Formula & Theory & Result \\
\hline
Σ3(111) copper grain boundary modeled in a 5-fold supercell with an interstitial carbon impurity at site 1 & r²SCAN & average segregation energy per defect -0.272 eV; grain boundary energy -0.128 J/m²; excess volume per unit area 0.139 Å; area-specific resistance 0.406 fΩ m² \\
Σ3(111) GB in Mo with O segregated to the large-volume substitutional site in a 2-fold supercell & r2SCAN (on a learned potential's structure, grain ang: 15, mesh ang: 32, relaxed ang: 10) & average segregation energy per defect -0.47 eV; grain boundary energy 1.83 J/m² \\
(10$\bar{1}$5) ruthenium grain boundary containing an interstitial carbon impurity in cavity 2 & PET-MAD (a learned potential) & average segregation energy per defect -1.27 eV; excess volume per unit area 0.278 Å \\
Mo Σ5(210) GB + S_i (site 2) + Mo vacancy (loose site) & r2SCAN (on a learned potential's structure, mesh ang: 32) & average segregation energy per defect -3.07 eV \\